DFT results

Task: estimate the optB88-vdW//rev-vdW-DF2 result for an adlayer of Al(CH₃) on Al/Cu-terminated θ-CuAl₂(101) (slab area 1.41 × 10⁻¹⁴ cm² per cell) (remark: not checked against measurements).
Answer: mean formation energy per adsorbate (10.7 per nm², against Al(s), CH4(g) and H2(g)) 0.39 eV

Task: estimate the optB88-vdW//rev-vdW-DF2 result for Si/Rh(100) adlayer system with atomic Si (slab area 1.16 × 10⁻¹⁴ cm² per cell).
Answer: mean formation energy per adsorbate (0.9 per nm², against SiH4(g) and H2(g)) -2.12 eV, mean formation energy per adsorbate (2.6 per nm², against SiH4(g) and H2(g)) -2.10 eV, mean formation energy per adsorbate (5.2 per nm², against SiH4(g) and H2(g)) -2.03 eV, mean formation energy per adsorbate (7.7 per nm², against SiH4(g) and H2(g)) -1.82 eV, mean formation energy per adsorbate (13.8 per nm², against SiH4(g) and H2(g)) -1.16 eV and mean formation energy per adsorbate (17.2 per nm², against SiH4(g) and H2(g)) -0.94 eV

Q: What does r2SCAN+rVV10//rev-vdW-DF2 give for a Cp adlayer on Al-terminated NiAl(100) (slab area 1.49 × 10⁻¹⁴ cm² per cell) (remark: not checked against measurements)?
A: The mean formation energy per adsorbate (0.7 per nm², against CH4(g) and H2(g)) is 4.28 eV, the mean formation energy per adsorbate (1.3 per nm², against CH4(g) and H2(g)) is 4.35 eV, the mean formation energy per adsorbate (2.0 per nm², against CH4(g) and H2(g)) is 4.39 eV, the mean formation energy per adsorbate (2.7 per nm², against CH4(g) and H2(g)) is 4.41 eV, the mean formation energy per adsorbate (3.3 per nm², against CH4(g) and H2(g)) is 4.83 eV and the mean formation energy per adsorbate (4.0 per nm², against CH4(g) and H2(g)) is 5.19 eV.

Task: estimate the rev-vdW-DF2 result for an adlayer of RuCp on Al/Ru-terminated RuAl(110) (slab area 1.01 × 10⁻¹⁴ cm² per cell) (remark: not checked against measurements).
Answer: mean formation energy per adsorbate (1.0 per nm², against Ru(s), CH4(g) and H2(g)) 4.90 eV, mean formation energy per adsorbate (2.0 per nm², against Ru(s), CH4(g) and H2(g)) 4.95 eV, mean formation energy per adsorbate (3.0 per nm², against Ru(s), CH4(g) and H2(g)) 5.06 eV and mean formation energy per adsorbate (3.9 per nm², against Ru(s), CH4(g) and H2(g)) 5.07 eV